## CsBa12O12 [No. 69]
r²SCAN+rVV10 results
modulus of elasticity in shear: 14 GPa
modulus of elasticity in tension: 36 GPa

## AlNbReO6 [No. 65], treated as non-magnetic
r2SCAN results
volume: 10.5 A^3/atom

## Pb2SnO4 [P42/mbc]
r2SCAN results
self-trapped hole (STH) binding energy: 0.04 eV
ε_STH − ε_VBM: 0.89 eV

## MgHgIn4Se8 [No. 81]
r²SCAN+rVV10 results
calculated density: 5.50 g/cm³
formation energy with respect to competing phases: 6 meV atom⁻¹
energy of cohesion: 3.22 eV/atom

## LuCuSe2 [No. 10]
r2SCAN results
E_form: -1.35 eV/atom

## LiNi15Si6Te6 [P-31m]
r2SCAN results
computed band gap E_g: 0.00 eV

## Rb4Y2CdHfO8 [No. 64]
HSE06 results
computed band gap E_g: 4.41 eV

## Ni5Pt3(113) surface [No. 123]
r2SCAN results
work function Φ: 4.81 eV

## AgCoTe4 [P21/c]
r²SCAN+rVV10 results
net magnetization: 0.07 μB/atom

## YHf2N2 [No. 166]
r2SCAN results
E_form: -1.58 eV/atom

## Mg3WN4 [No. 31]
r²SCAN+rVV10 results
bulk elastic modulus: 135 GPa

## MoIn15Al16Sb32 [No. 111]
r²SCAN+rVV10 results
computed band gap E_g: 0.23 eV

## hexagonal diamond Si [P63/mmc]
a learned potential, on slabs that it relaxed and DFT didn't results
weighted surface energy ⟨γ⟩ from the Wulff construction (slabs optimised with an ML potential, not with DFT): 1.66 J/m²
fractional contribution of the dominant facet family to the Wulff surface area, using MLFF-relaxed rather than DFT-relaxed slabs: 23 %
flatness of the Wulff construction from slabs optimized with a machine-learned interatomic potential and not with DFT: 1
elongation of the Wulff construction from slabs optimized with a machine learning interatomic potential but not with DFT: 1.21
Wulff particle sphericity Ψ (surface slabs relaxed by a machine-learning force field, not DFT): 0.98

## CoAlO3 [No. 148], treated as non-magnetic
r2SCAN results
E_form: -2.27 eV/atom

## ThCu2In [Fm-3m]
r2SCAN results
computed band gap E_g: 0.00 eV

## Sr15Co2Sc2Ti6O35 [P-1]
r2SCAN results
volume: 13.0 A^3/atom